First-principles data

hexagonal LiO in P63/mmc, -0.75% uniaxial strain along [1-100] by DFT-HSE06 -> onset of strong absorption (10 per μm) 7.011 eV, reflectance at 589 nm 5.569 %, refractive index at 589 nm 1.618, extinction coefficient at 589 nm 0.000, refractive index at 193 nm 1.783, extinction coefficient at 193 nm 0.103
Na2AgTlF6 in R3, -2% biaxial strain in the (11-20) plane by DFT-HSE06 (remark: doubtful) -> hole mass (harmonic mean over directions) 8.343 m_e
trigonal Hf2NbCr3N6 in P3m1 by DFT-PBEsol -> density of states within about 0.4 eV of the Fermi level 0.403 states/eV per atom, spin polarisation near the Fermi level 14.47 %, largest spin moment on one atom 2.417 μB
PbFe4As10O22 in P-1, +1% biaxial strain in the (001) plane, other dimensions held by DFT-r2SCAN (remark: not the ground state) -> theoretical band gap 0.94 eV
cubic ScLu3Sb4 in Pm-3m, +1.5% axial strain in the [111] direction by rMS-RPBEl -> volume 27.5 Å³ per atom
hexagonal PdRhAs in P-62m, +1% axial strain in the [0001] direction by DFT-PBEsol -> theoretical band gap 0.00 eV
monoclinic Pd2Co3Fe2 in C2/m by DFT-r2SCAN (remark: doubtful: it includes the strain energy of another functional's geometry) -> formation energy 0.02 eV per atom
Bi3S3O2 in I4/mmm, at 3 GPa by rev-vdW-DF2 -> theoretical smallest direct gap 0.154 eV
4H-GeC in P6_3mc, -3% axial strain in the [0001] direction by r2SCAN+D3(BJ)-ATM -> hole mass (harmonic mean over directions) 0.377 m_e, energy relative to the unstrained cell 16.68 meV/atom, uniaxial stress, positive in tension -15.14 GPa
tetragonal Al3Ru2 in I4/mmm, at a pressure of 2.5 GPa by DFT-r2SCAN -> lattice constant a 3.066 Å, lattice constant c 14.20 Å, density 7.045 g/cm³, mean distance to the nearest neighbour 2.531 Å, shortest distance from Ru to its first shell of neighbours 2.504 Å, longest distance from Ru to its first shell of neighbours 3.066 Å
cubic IrCoRu6 in Pm-3 by DFT-r2SCAN -> density of states within about 0.2 eV of the Fermi level 1.092 states/eV per atom, spin polarisation near the Fermi level -11.62 %, largest spin moment on one atom 1.804 μB
tetragonal CuCo2CrN in P4/mmm by SevenNet-l3i5 (machine-learned potential) -> volume 10.5 Å³ per atom